Simulation summary

r2SCAN+rVV10 with HSE06 band edges run on BeO(10-10) covered by Tl2PtCl6(111) finished: valence band offset ΔEv (positive if lower in BeO) = 0.963 eV, conduction band offset ΔEc (positive if lower in BeO) = -6.07 eV
r2SCAN+rVV10 run on Ta2Se(001) on top of Ag2O(100) finished: shortest interfacial contact distance = 2.88 angstrom, dipole-induced potential shift at the interface = -0.747 eV
r2SCAN+rVV10 with HSE06 band edges run on Ag2ZnSiO4(010) covered by SrO(100) finished: valence band offset ΔEv (positive if lower in Ag2ZnSiO4) = 0.115 eV, conduction band offset ΔEc (positive if lower in Ag2ZnSiO4) = 2.71 eV
r2SCAN+rVV10 run on Imma SiB3(110) on Pnma Sb2Se3(100) finished: work of separation W_sep = 1.42 J m⁻², shortest interfacial contact distance = 2.01 angstrom, dipole-induced potential shift at the interface = -0.453 eV
HSE06 + SOC run on Ga0.125In0.875P/InP on a (001) InP substrate finished: conduction band offset ΔEc (positive if lower in Ga0.125In0.875P) = -0.00769 eV, valence band offset ΔEv (positive if lower in InP) = 0.0466 eV, calculated band gap Eg of Ga0.125In0.875P = 1.35 eV, calculated band gap Eg of InP = 1.38 eV
r2SCAN+rVV10 with HSE06 band edges run on Nb2O5(100) covered by Ca2SiO4(010) finished: valence band offset ΔEv (positive if lower in Nb2O5) = 0.616 eV, conduction band offset ΔEc (positive if lower in Nb2O5) = 2.44 eV
r2SCAN+rVV10 with HSE06 band edges run on Pm-3m ScF3(110) on P3221 SiO2(01-11) finished: valence band offset ΔEv (positive if lower in SiO2) = -2.09 eV, conduction band offset ΔEc (positive if lower in SiO2) = -1.17 eV
r²SCAN run on WC-type niobium mononitride finished: ρ = 8.17 g/cm3, energy relative to the most stable decomposition products = 6 meV/atom, crystal binding energy relative to isolated atoms = 6.94 eV per atom, total density of states (TDOS) at EF = 0.08 per eV per atom [measured: NbN (NaCl type, Fm-3m): cohesive energy = 7.405 eV per atom; NbN (phase not stated): density = 8.4 g/cm³ (298 K)]
r2SCAN+rVV10 run on Pd(111) on top of LaCuOSe(102), lattice match 3 finished: shortest interfacial contact distance = 2.11 angstrom, dipole-induced potential shift at the interface = 1.54 eV
r2SCAN+rVV10 with HSE06 band edges run on P4/nmm PrSF(001) on C2/m As2Te3(100) (remark: 4f levels left out) finished: valence band offset ΔEv (positive if lower in As2Te3) = -1.70 eV, conduction band offset ΔEc (positive if lower in As2Te3) = -0.288 eV
r2SCAN+rVV10 run on Mo(111) on top of MnTiO3(0001) finished: shortest interfacial contact distance = 2.08 angstrom, dipole-induced potential shift at the interface = 1.11 eV
r2SCAN+rVV10 run on Fm-3m Pt(100) on Fm-3m Co2MnGa(110), fit 3 finished: work of separation W_sep = 5.01 J m⁻², shortest interfacial contact distance = 2.53 angstrom, contact potential difference (CPD) = 1.05 eV
r2SCAN+rVV10 run on F-43m NiMnSb(111) on Fm-3m Ni(111) finished: work of separation W_sep = 3.57 J m⁻², shortest interfacial contact distance = 2.42 angstrom, contact potential difference (CPD) = -1.62 eV
r2SCAN+rVV10 run on SnWO4(010) on top of ZnO(11-20) finished: work of separation W_sep = 0.852 J m⁻², shortest interfacial contact distance = 2.12 angstrom, dipole-induced potential shift at the interface = -0.710 eV
r2SCAN+rVV10 run on RbAu(110) on top of SnO2(110), lattice match 2 finished: work of separation W_sep = 1.28 J m⁻², shortest interfacial contact distance = 2.64 angstrom, dipole-induced potential shift at the interface = -3.30 eV
r2SCAN+rVV10 with HSE06 band edges run on GaP(100) covered by AgAlSe2(101) finished: valence band offset ΔEv (positive if lower in GaP) = -0.384 eV, conduction band offset ΔEc (positive if lower in GaP) = -0.285 eV
r2SCAN+rVV10 run on ordered InSb0.5P0.5 (No. 122) finished: ΔHf = -0.26 eV per atom
r2SCAN+rVV10 run on Li3TaO4(001) on top of RbMnF3(100) finished: work of separation W_sep = 1.49 J m⁻², shortest interfacial contact distance = 2.05 angstrom, dipole-induced potential shift at the interface = 0.620 eV
r2SCAN+rVV10 run on Bi2Ir2O7(110) on top of SiC(110) [F-43m] (remark: this method failed a lab check: work of separation) finished: work of separation W_sep = 2.65 J m⁻²
r2SCAN+rVV10 with HSE06 band edges run on P-3m1 SrMg2N2(0001) on Fd-3m Ge(111) finished: valence band offset ΔEv (positive if lower in Ge) = -1.12 eV, conduction band offset ΔEc (positive if lower in Ge) = 1.16 eV
r2SCAN+rVV10 run on LaBi(100) on top of K(100) finished: work of separation W_sep = 0.420 J m⁻², shortest interfacial contact distance = 3.46 angstrom, contact potential difference (CPD) = 1.66 eV
r2SCAN+rVV10 run on Nb2O5(100) on top of Ba2ZrO4(110) finished: work of separation W_sep = 1.43 J m⁻², shortest interfacial contact distance = 1.95 angstrom, dipole-induced potential shift at the interface = 2.00 eV
r2SCAN+rVV10 run on Fm-3m LaN(100) on P63/m Si3N4(10-10) finished: work of separation W_sep = 2.83 J m⁻², shortest interfacial contact distance = 1.71 angstrom, dipole-induced potential shift at the interface = -3.31 eV
r2SCAN+rVV10 run on Mo(110) on HfSiO4(100) (zircon structure) finished: interfacial separation = 1.97 angstrom